## Cl1 H1 K2 (11-20) surface [R-3m], 4.3 Å slab
GGA-PBE results
electron affinity: 0.95 eV

## BNbO4 [I41/amd], (110) surface, 6.7 Å film
GGA-PBEsol results
electron affinity: 5.11 eV